| crystal | symmetry | theory | stiffness matrix element C44 [GPa] | VRH Poisson's ratio | polycrystalline P-wave velocity [km/s] | transverse wave speed c_T in a polycrystalline solid [km/s] | θ_D^el [K] |
|---|---|---|---|---|---|---|---|
| Nb3WAl2C2 | P3m1 | PET-MAD-S 1.6 (machine-learned potential) | 146.8 | 0.224 | 6.712 | 4.001 | 544.6 |